DFT results

compound  symmetry  case  theory  remark  result
BeZn2S2Se  I-4m2  -  SOGGA  -  Debye temperature Θ$_D$ from the average sound velocity 373.8 K
VCrPt4  Pmmm  +1.5% uniaxial strain along [010]  DFT (r2SCAN)  doubtful  a 2.760 angstrom; b-axis length 3.826 angstrom; cell length c 8.332 angstrom; crystal density 16.67 g/cm3; mean nearest-neighbour distance 2.705 angstrom; minimum distance from Pt to its nearest neighbors 2.678 angstrom
V2NSb  P63/mmc  -  optB88-vdW  -  volume per atom 14.0 Å³ per atom
Nb$_3$Ru$_4$Cu  No. 139  (001) plane strained biaxially by -1.2%  DFT (r2SCAN)  -  lowest q = 0 optical phonon frequency ν$_{opt}$ (minus sign if imaginary) 101.8 cm⁻¹
Ta2Ti3N5  P-6m2  -  DFT-PBEsol  -  magnetic moment per atom 0.10 μB per atom
Be2Zn3CdSeS3Te2  P1  -  DFT (r2SCAN)  -  mean clamped-ion dielectric constant 6.310; long-wavelength index of refraction (isotropic average) 2.512
YNbP$_2$  No. 166  -  hybrid DFT (HSE06)  without LO-TO splitting  highest-frequency Γ mode without LO–TO splitting 366 cm⁻¹
LaIrGa$_5$  No. 123  -  MACE-MPA-0 (machine-learned potential)  -  volume per atom 20.1 Å³ per atom
In$_4$Co$_4$BiSb$_3$  No. 215  -  hybrid DFT (HSE06)  -  volume per atom 19.4 Å³ per atom
Si$_2$Te  No. 63  at a pressure of 4 GPa  rVV10  without LO-TO splitting  highest-frequency Γ mode without LO–TO splitting 498 cm⁻¹
NiPt$_3$Co$_4$  No. 21  -  PET-OMat-S (machine-learned potential)  -  polycrystalline shear modulus in the Voigt-Reuss-Hill approximation 83.54 GPa; Hill Young's modulus E$_H$ 210.6 GPa; ν (Hill average) 0.260; isotropic aggregate V$_P$ 4.256 km s⁻¹; S-wave velocity of the polycrystalline material 2.423 km s⁻¹; Debye temperature Θ$_D$ from the average sound velocity 342.5 K
PbSiO4  I-4  -  DFT (LDA)  doubtful: it relaxed to a cell whose proportions differ from the given one's by over 8%  volume per atom 17.1 Å³ per atom